Task: estimate the DFT-PBEsol result for defective BaZrO₃ in the perovskite structure with 1 O vacancy and 2 Ba-site Na per 8 f.u. (lowest arrangement found, stress-free, space group Pmm2, pseudocubic axes a ≤ b ≤ c) (remark: not checked against measurements).
Answer: lattice parameter a 4.151 Å, b-axis length 4.151 Å, unit cell parameter c 4.189 Å, formula-unit volume 72.17 Å³ and mean angle subtended at a shared anion by adjacent octahedral cations 171.5 deg

Task: estimate the G0W0@ωB97X-D3(BJ)//ωB97X-D3(BJ) result for gaseous In(NHMe)3 (name: tris(methylamido)indium) (remark: not checked against measurements).
Answer: ionisation energy of occupied level 2, counted from the highest, degenerate levels grouped 9.2 eV, ionisation energy of occupied level 3, counted from the highest, degenerate levels grouped 11.1 eV, ionisation energy of occupied level 4, counted from the highest, degenerate levels grouped 12.9 eV, ionisation energy of occupied level 5, counted from the highest, degenerate levels grouped 13.8 eV, ionisation energy of occupied level 6, counted from the highest, degenerate levels grouped 14.5 eV and ionisation energy of occupied level 7, counted from the highest, degenerate levels grouped 14.6 eV